Calculated properties

Sr3Al11 in Immm / r2SCAN / imaginary part of the interband dielectric function at 0.5 eV 80 / imaginary part of the interband dielectric function at 0.75 eV 57 / imaginary part of the interband dielectric function at 1 eV 36 / imaginary part of the interband dielectric function at 1.25 eV 32 / imaginary part of the interband dielectric function at 1.5 eV 28 / imaginary part of the interband dielectric function at 2 eV 28
LaIrSn in P-62m / r2SCAN / atomic volume 23.1 A^3/atom
C11H14ClNO3S in P-1 / HSE06 / computed energy band gap 4.93 eV
Sc10Ge3Si3 in P-62m / r2SCAN / average interband contribution to Im(ε) in the 800–2500 nm range 21
Y2BiRuO8 in Cmmm / r2SCAN / V_zz(Ru) -15.8 ×10²¹ V/m² / asymmetry parameter of the electric field gradient at Ru 0.50 / absolute value of the nuclear quadrupole coupling constant of ruthenium 176 MHz / highest NQR transition frequency for Ru 50.6 MHz
C12H14Cl2N2Sn in P2_1/c / r2SCAN+rVV10 / formation energy per atom -0.15 eV/atom
InTi2Cl8 in C2/m / r2SCAN+U+rVV10 / electron m* at 23° relative to the c axis 7.5 m_0
BaZnNpO5 in C2/c / r2SCAN / atomic volume 16.2 A^3/atom
Na4Tl3AgO8 in C2/m / r2SCAN / number of electrons in occupied 2p states per O atom 5.0 / VBM-referenced center of mass of the occupied O 2p partial DOS -1.88 eV
SrMg2AuGe in I4mm / r2SCAN / imaginary part of the interband dielectric function at 3 eV 11 / imaginary part of the interband dielectric function at 5 eV 4.9
CrMnFe2 in F-43m / r2SCAN+SOC / spin magnetization μ₀M 1.17 T
Cs3AcSb2Te6 in C2/m / r2SCAN+rVV10 / V_zz(Ac) 10.7 ×10²¹ V/m² / asymmetry parameter of the electric field gradient at Ac 0.16 / V_zz(Sb) -1.78 ×10²¹ V/m² / asymmetry parameter of the electric field gradient at Sb 0.01 / absolute value of the nuclear quadrupole coupling constant of antimony 23.4 MHz / highest NQR transition frequency for Sb 7.02 MHz
Pt4Zn3In in I4/mmm / r2SCAN / imaginary part of the interband dielectric function at 0.5 eV 12 / imaginary part of the interband dielectric function at 0.75 eV 22 / imaginary part of the interband dielectric function at 1 eV 17 / imaginary part of the interband dielectric function at 1.25 eV 18 / imaginary part of the interband dielectric function at 1.5 eV 13 / imaginary part of the interband dielectric function at 2 eV 11
RhCu2Au in P4/mmm / r2SCAN / average volume of rhodium atoms by Bader partitioning 15.5 Å³ / average volume of copper atoms by Bader partitioning 10.9 Å³ / average volume of gold atoms by Bader partitioning 17.5 Å³
C12H8Cl2FeN4 in P2_1/c / r2SCAN+rVV10 / m*_DOS (electrons) 4.6 m_0 / conduction-band effective DOS at 300 K 2.5e+20 cm^-3 / E(next same-spin CB) − E(lowest CB) 0.00 eV / m*_DOS,h 21 m_0 / VB effective density of states at 300 K 2.4e+21 cm^-3 / spacing between the uppermost valence band and the next one of like spin 0.00 eV
SrZn2Sn2 in I4/mmm / r2SCAN / real relative permittivity (n² − k²) at 633 nm -2.1 / imaginary permittivity ε″ at 633 nm 20